Simulation summary

Crystal	Symmetry	Method	Result
NiAs-type scandium monotelluride	-	PBEsol	phonon-limited resistivity along the most conductive direction at room temperature 34.92 μΩ cm; ρ_max/ρ_min over crystal directions 1.60; phonon-limited electrical resistivity at 77 K from the Ziman formula 8.07 μΩ cm; phonon-limited TCR at room temperature 0.36 % per K; τ_Drude(300 K) 10.1 fs; plasma frequency (PBEsol) 3.23 eV
YIrP	I41md, no. 109	PBEsol	phonon-limited resistivity along the most conductive direction at room temperature 59.38 μΩ cm; ρ_max/ρ_min over crystal directions 1.85; 300 K nanowire resistivity for a square cross section 8 nm on a side 72.3 μΩ cm